First-principles data

1. Cl2CoF2Na2 (C2/m, #12), S_Cl, 1 in 8: DFT (r2SCAN) net spin magnetisation per cell 13 Bohr magnetons, maximum spin magnetic moment on a single atom 2.638 Bohr magnetons
2. Ru5Sc4Zr (P4/mmm, #123), (110) facet, 9.0 Å film: DFT (LDA) work function 4.33 eV